First-principles data

formula; space group; case; method; remark; result
wurtzite GaN; P63mc; Cd on Ga's site next to interstitial Be, charge +1, C1 but nearly Cs symmetry, local vibrational mode: the 7th highest of 7, in a phonon gap; r²SCAN; its lab check passed, but had no case like this; change in harmonic vibrational frequency upon ¹⁵N labeling of one ¹⁴N located 1.60 Å from the Be of the defect -6.1 cm⁻¹
bixbyite indium sesquioxide; Ia-3; Si(In)-Zn(In) associate, charge 0, C1 symmetry, local vibrational mode: the 3rd highest of 4 found about its light atoms; r²SCAN; "its lab check passed, but had no case like this; the structure may be metastable in r2SCAN"; "change in harmonic wavenumber when the defect's silicon-28 atom is replaced by silicon-30 -7.7 cm⁻¹; ¹⁶O → ¹⁸O isotope shift of the harmonic frequency for an O atom 1.69 Å from the defect Si atom -22.4 cm⁻¹"
ferroelectric orthorhombic hafnium dioxide; -; C(O)-C(O) associate, charge -1, at a 4-fold site of O, C1 symmetry, local vibrational mode: the 2nd highest of 2, an asymmetric Hf-C-Hf stretch; r²SCAN; "its lab check passed, but had no case like this; may lie within the host's longitudinal optical band"; "harmonic vibrational frequency shift on substituting ¹³C for both ¹²C atoms of the defect -23.6 cm⁻¹; harmonic isotopic shift on replacing a nearby ¹⁶O with ¹⁸O -3.0 cm⁻¹"
4H-silicon carbide; -; Mg(Si)-P(Si) associate, 4H polytype, charge -1, C1 symmetry, local vibrational mode: the 2nd highest of 2, mostly of atoms other than the defect's P, in a phonon gap; r²SCAN; its lab check passed, but had no case like this; Δν_harm (¹²C→¹³C, one C at 1.74 Å from defect P) -16.1 cm⁻¹
germanium; -; N(Ge)-Sn(Ge) associate, at the measured lattice, charge 0, C3v symmetry, local vibrational mode: the highest of 2; r²SCAN; -; isotopic shift in harmonic frequency on replacing the defect's ¹⁴N with ¹⁵N -12.6 cm⁻¹
HZO; Pc; H(i)-H(i) associate, polar orthorhombic phase, Hf and Zr in alternate (001) planes, charge -2, C1 symmetry, local vibrational mode: the 3rd highest of 6; r²SCAN; -; "harmonic isotopic wavenumber shift for H → D substitution at both H sites of the defect -381.9 cm⁻¹; harmonic H/D frequency ratio with both H atoms of the defect replaced by D 1.388"
monoclinic zirconium oxide; -; Hf(Zr)-N(O) associate, charge +2, at a 3-fold site of O, C1 symmetry, local vibrational mode: the only one, mainly a stretch of O-N; r²SCAN; its lab check passed, but had no case like this; "isotopic shift in harmonic frequency on replacing the defect's ¹⁴N with ¹⁵N -18.1 cm⁻¹; ¹⁶O → ¹⁸O isotope shift of the harmonic frequency for an O atom 1.39 Å from the defect N atom -24.5 cm⁻¹"
indium(III) phosphide; -; N(P)-P(In) associate, charge 0, C3v symmetry, local vibrational mode: the 6th highest of 7 found about its light atoms, in a phonon gap; r²SCAN; "its lab check passed, but had no case like this; further local modes may be missing"; isotopic shift in harmonic frequency on replacing the defect's ¹⁴N with ¹⁵N -2.2 cm⁻¹
gallium(III) phosphide; -; V(Ga)-H(i) associate, charge -2, C3v symmetry, local vibrational mode: the 2nd highest of 3, a bend or wag of H across its bond to P, 2-fold degenerate; r²SCAN; -; "Δω_harm (H→D at the defect) -144.5 cm⁻¹; ν(H)/ν(D) (harmonic, H → D at the defect) 1.318"
2H-WSe2; P63/mmc; N on Se's site next to a vacancy of Se, 2H polytype, at the measured lattice, charge -1, C1 symmetry, local vibrational mode: the 2nd highest of 4; r²SCAN; the ground state's spin is unsure; isotopic shift in harmonic frequency on replacing the defect's ¹⁴N with ¹⁵N -18.9 cm⁻¹